First-principles data

AlP:Ge (F-43m, [Ge] = 1.5×10²¹ cm⁻³, 6.25% of the P sublattice), regularly spaced neutral dopants, constrained to the pristine r2SCAN cell, no SO coupling | HSE06 on r2SCAN geometries (remark: not checked against measurements; its carriers are neither clearly free nor bound) | doping-induced conduction band edge shift (aligned at the host cores) 0.058 eV | band-unfolding weight of the CBM state 99 % | germanium character of the conduction band edge 2.5 %
2H-stacked WSe2 (P63/mmc) in which manganese substitutes for 4.17% of the tungsten atoms (impurity density 6.7×10²⁰ cm⁻³), bulk vdW solid, neutral dopant array, undoped-host lattice parameters from r2SCAN+rVV10, site point group mm2, SOC off | TASK on r2SCAN+rVV10 geometries (remark: not checked against measurements; another form is close in energy, and other methods may prefer it) | doping-induced conduction band edge shift (aligned at the host cores) 0.043 eV | band-unfolding weight of the CBM state 83 % | manganese character of the conduction band edge 0.7 % | Ec(minority spin) − Ec(majority spin) -0.063 eV